SevenNet-l3i5 (machine-learned potential) run on Au2AgZn (R-3m) (remark: without LO-TO splitting) finished: highest zone-center phonon = 198 cm⁻¹